Computed values

| compound | space group | system | observed | theory | result |
|---|---|---|---|---|---|
| Li₂AgF₃ (lithium silver fluoride) | P3̄m1, #164 | at 4.5 GPa | - | LDA | onset of strong absorption (10 per μm) 3.742 eV; reflectance at 589 nm 9.880 %; refractive index at 589 nm 1.917; extinction coefficient at 589 nm 0.000; refractive index at 193 nm 1.339; extinction coefficient at 193 nm 0.590 |
| SrBi2O6 | P-31m | +3% uniaxial strain along [11-20], other dimensions held | - | mBJ | onset of strong absorption (10 per μm) 3.031 eV; reflectance at 589 nm 12.48 %; refractive index at 589 nm 2.092; extinction coefficient at 589 nm 0.000; refractive index at 193 nm 1.770; extinction coefficient at 193 nm 0.903 |
| Al3InN4 | Pm-3m | - | - | HSEsol | onset of strong absorption (10 per μm) 5.347 eV; reflectance at 589 nm 15.73 %; refractive index at 589 nm 2.315; extinction coefficient at 589 nm 0.000; refractive index at 193 nm 3.064; extinction coefficient at 193 nm 0.385 |
| LuHfNO2 | Imma | - | - | B1WC | onset of strong absorption (10 per μm) 3.879 eV; reflectance at 589 nm 18.15 %; refractive index at 589 nm 2.484; extinction coefficient at 589 nm 0.038; refractive index at 193 nm 2.536; extinction coefficient at 193 nm 1.561 |
| Ca₄TeSF₄ | Cmmm, #65 | +2.4% uniaxial strain along [010] | - | B3PW91 | onset of strong absorption (10 per μm) 4.380 eV; reflectance at 589 nm 11.78 %; refractive index at 589 nm 2.045; extinction coefficient at 589 nm 0.000; refractive index at 193 nm 2.864; extinction coefficient at 193 nm 1.570 |
| BaSb₃ (barium antimonide) | P2₁/c, #14 | - | - | revTPSS | onset of strong absorption (10 per μm) 0.874 eV; reflectance at 589 nm 48.05 %; refractive index at 589 nm 3.650; extinction coefficient at 589 nm 2.546; refractive index at 193 nm 0.848; extinction coefficient at 193 nm 1.929 |
| PdTeO₃ | P2₁/m, #11 | - | - | r²SCAN | onset of strong absorption (10 per μm) 2.075 eV; reflectance at 589 nm 25.25 %; refractive index at 589 nm 2.920; extinction coefficient at 589 nm 0.510; refractive index at 193 nm 1.937; extinction coefficient at 193 nm 1.331 |
| Al₃B₃N₃SbP₂ | P31m, #157 | +1.5% biaxial strain in the (0001) plane | - | TASK | onset of strong absorption (10 per μm) 3.214 eV; reflectance at 589 nm 23.48 %; refractive index at 589 nm 2.879; extinction coefficient at 589 nm 0.062; refractive index at 193 nm 2.314; extinction coefficient at 193 nm 1.538 |
| CO2 | R-3m | - | CO2 (solid, Pa-3): refractive index 1.41 (at 589 nm) | rVV10 | onset of strong absorption (10 per μm) 7.551 eV; reflectance at 589 nm 5.617 %; refractive index at 589 nm 1.621; extinction coefficient at 589 nm 0.000; refractive index at 193 nm 2.009; extinction coefficient at 193 nm 0.000 |
| Al2SeSCl2 | Pm | +2.4% uniaxial strain along [010], other dimensions held | - | r2SCAN+D4 | onset of strong absorption (10 per μm) 4.846 eV; reflectance at 589 nm 11.95 %; refractive index at 589 nm 2.057; extinction coefficient at 589 nm 0.000; refractive index at 193 nm 2.514; extinction coefficient at 193 nm 1.613 |
| CsICl6 | R-3 | -4.5% biaxial strain in the (0001) plane | - | PBEsol | onset of strong absorption (10 per μm) 2.378 eV; refractive index at 589 nm 3.123; extinction coefficient at 589 nm 0.004; refractive index at 193 nm 1.400; extinction coefficient at 193 nm 0.000 |
| LiCa₂AgCl₆ (lithium calcium silver chloride) | R3, #146 | - | - | N12 | onset of strong absorption (10 per μm) 5.309 eV; reflectance at 589 nm 8.761 %; refractive index at 589 nm 1.841; extinction coefficient at 589 nm 0.000; refractive index at 193 nm 2.421; extinction coefficient at 193 nm 0.550 |
| beta-gallium monoselenide | P6₃/mmc, #194 | -0.5% uniaxial strain along [0001] | unstrained GaSe (phase not stated): refractive index 3 (at 514 nm, coarsely rounded value) | rev-vdW-DF2 | onset of strong absorption (10 per μm) 2.628 eV; reflectance at 589 nm 30.53 %; refractive index at 589 nm 3.460; extinction coefficient at 589 nm 0.172; refractive index at 193 nm 2.114; extinction coefficient at 193 nm 2.527 |
| Cd₅ZnSSe₅ | P3m1, #156 | - | - | r²SCAN | onset of strong absorption (10 per μm) 2.924 eV; reflectance at 589 nm 21.10 %; refractive index at 589 nm 2.671; extinction coefficient at 589 nm 0.255; refractive index at 193 nm 2.392; extinction coefficient at 193 nm 1.586 |
| Ta₃SBr₇ | Cm, #8 | +3% uniaxial strain along [010], other dimensions held | - | HSE12 | onset of strong absorption (10 per μm) 1.999 eV; reflectance at 589 nm 25.08 %; refractive index at 589 nm 2.756; extinction coefficient at 589 nm 0.779; refractive index at 193 nm 2.329; extinction coefficient at 193 nm 0.781 |
| Pb₆S₂SeTe₃ | C2/m, #12 | - | - | MN12-SX | onset of strong absorption (10 per μm) 2.009 eV; reflectance at 589 nm 49.19 %; refractive index at 589 nm 5.605; extinction coefficient at 589 nm 0.704; refractive index at 193 nm 0.821; extinction coefficient at 193 nm 1.673 |